Calculated properties

At the PBEsol level, Cr2Mo5 (C2/m) shows a lowest zone-center optical phonon frequency (negative if imaginary) of 138.5 cm-1.

According to PBEsol, hexagonal CrCo$_7$ (P$\bar{6}$m2) (remark: doubtful) has a lowest zone-center optical phonon frequency (negative if imaginary) of 134.2 cm-1.

According to SevenNet-l3i5 (machine-learned potential), rhombohedral Pb$_2$SnTiO$_6$ (R3m) has a lowest zone-center optical phonon frequency (negative if imaginary) of -73.57 cm-1.

At the PET-OMat-S (machine-learned potential) level, orthorhombic Nb$_5$VCoCu (Pmm2) shows a lowest zone-center optical phonon frequency (negative if imaginary) of 95.39 cm-1.